First-principles data

gas-phase ion-pair formation e⁻ + Se(NH2)(NEt2) → Se(NH2)⁻ + NEt2⁺ (rearranged) + e⁻ / r2SCAN-D4//ωB97X-D3(BJ) (remark: not checked against measurements) / E_th (thermochemical, 0 K): 5.67 eV
gas-phase dissociative electron attachment e⁻ + PMe2(NiPr2) → PMe(NiPr2)⁻ + CH3 / B2GP-PLYP-D3(BJ)//ωB97X-D3(BJ) (remark: not checked against measurements) / E_th (thermochemical, 0 K): 2.37 eV
gas-phase dissociative electron attachment e⁻ + SeCl(OtBu) → SeCl⁻ + OtBu / CCSD(T)//ωB97X-D3(BJ) (remark: not checked against measurements) / E_th (thermochemical, 0 K): 0.06 eV
gas-phase ion-pair formation e⁻ + W(CO)5(SMe2) → W(CO)4(SMe2)⁻ + CO⁺ + e⁻ / B2GP-PLYP-D3(BJ)//ωB97X-D3(BJ) (remark: not checked against measurements) / E_th (thermochemical, 0 K): 14.52 eV
gas-phase dissociative electron attachment e⁻ + TiEt4 → TiEt3⁻ (rearranged) + C2H5 / r2SCAN-D4//ωB97X-D3(BJ) (remark: not checked against measurements; a ground state's spin is unsure) / E_th (thermochemical, 0 K): 2.21 eV
the gas-phase dissociative ionization e⁻ + BMe2(acac) → BMe(acac)⁺ + CH3 + 2 e⁻, acac: acetylacetonato / ωB97M-V//ωB97X-D3(BJ) (remark: not checked against measurements) / E_th (thermochemical, 0 K): 8.06 eV
gas-phase dissociative ionization e⁻ + MnCp(CO)(CNMe) → MnCp(CO)⁺ + CNMe + 2 e⁻, CNMe: methyl isocyanide / PBE0-D3(BJ)//ωB97X-D3(BJ) (remark: not checked against measurements; a ground state's spin is unsure) / E_th (thermochemical, 0 K): 7.34 eV
gas-phase dissociative ionization e⁻ + BCpMe2 → BMe2⁺ + Cp + 2 e⁻ / B2GP-PLYP-D3(BJ)//ωB97X-D3(BJ) (remark: not checked against measurements) / E_th (thermochemical, 0 K): 9.64 eV
gas-phase dissociative ionization e⁻ + C5Me5H → C9H13 (SMILES CC1=C(C)C(C)=C(C)[CH]1) + CH3⁺ + 2 e⁻, parent molecule: pentamethylcyclopentadiene / CCSD(T)//ωB97X-D3(BJ) / E_th (thermochemical, 0 K): 12.75 eV
gas-phase dissociative ionization e⁻ + Si(CH2tBu)Cl3 → Si(CH2tBu)Cl2⁺ + Cl + 2 e⁻ / CCSD(T)//ωB97X-D3(BJ) (remark: not checked against measurements) / E_th (thermochemical, 0 K): 11.63 eV
dissociative electron attachment to gas-phase Cr(C₂H₄)(CO)₄ producing Cr(CO)₄⁻ and C₂H₄ / r2SCAN-D4//ωB97X-D3(BJ) (remark: not checked against measurements) / E_th (thermochemical, 0 K): -0.51 eV
gas-phase ion-pair formation e⁻ + WOCl₄(thf) → WCl₄(thf)⁺ + O⁻ + e⁻, thf: tetrahydrofuran / B2GP-PLYP-D3(BJ)//ωB97X-D3(BJ) (remark: not checked against measurements) / E_th (thermochemical, 0 K): 12.00 eV
gas-phase dissociative electron attachment e⁻ + TiCpBr2 → TiCpBr⁻ + Br / CCSD(T)//ωB97X-D3(BJ) (remark: not checked against measurements; some of this molecule's thresholds have a large triples correction; a ground state's spin is unsure) / E_th (thermochemical, 0 K): 3.25 eV
the gas-phase dissociative electron attachment e⁻ + Ti(NMe2)3(O2CH) → Ti(NMe2)3 + O2CH⁻ / r2SCAN-D4//ωB97X-D3(BJ) (remark: not checked against measurements) / E_th (thermochemical, 0 K): 1.70 eV
gas-phase ion-pair formation e⁻ + GeMe3(dmp) → GeMe3⁻ + dmp⁺ (rearranged) + e⁻, dmp: 3-dimethylaminopropyl / r2SCAN-D4//ωB97X-D3(BJ) (remark: not checked against measurements) / E_th (thermochemical, 0 K): 7.03 eV
gas-phase dissociative ionization e⁻ + Pt(OH)(dmap) → Pt(dmap) + OH⁺ + 2 e⁻, dmap: 1-dimethylamino-2-propoxo / B2GP-PLYP-D3(BJ)//ωB97X-D3(BJ) (remark: not checked against measurements) / E_th (thermochemical, 0 K): 17.01 eV